Calculated properties

With r2SCAN+rVV10, we obtain for AgHgCl4 (space group P21/c) an electronic density of states at the Fermi level N(EF) of 0.193 per eV per atom.
Calculations on AlIr₃Fe₂ (space group P3̄m1, #164) with DFT-r2SCAN yield an electronic density of states at the Fermi level N(EF) of 0.328 per eV per atom.
Calculations on IrOs₄Nb₂Ta (space group P2/m, #10) with DFT-r2SCAN yield an electronic density of states at the Fermi level N(EF) of 0.41 per eV per atom.
Calculations on Mn₂Ca₂SbAs₃ (space group Imm2, #44) with r2SCAN+rVV10 yield an electronic density of states at the Fermi level N(EF) of 0.053 per eV per atom.
With DFT-r2SCAN, we obtain for Co₄KO₈ (space group I4/m, #87) an electronic density of states at the Fermi level N(EF) of 0.173 per eV per atom.
With r2SCAN+U, we obtain for Cr₅Na₃O₈ (space group R3̄m, #166) an electronic density of states at the Fermi level N(EF) of 0.021 per eV per atom.
With r2SCAN+rVV10, we obtain for V₂O₂F (space group C2/m, #12) an electronic density of states at the Fermi level N(EF) of 0.13 per eV per atom.